Computed values

O5 Sb1 V1 [C2/c]
functional: r²SCAN+U
net magnetization: 0.00 Bohr magnetons per atom

P4 Si2 Ta1 [P63/mmc]
functional: DFT-r2SCAN
net magnetization: 0.00 Bohr magnetons per atom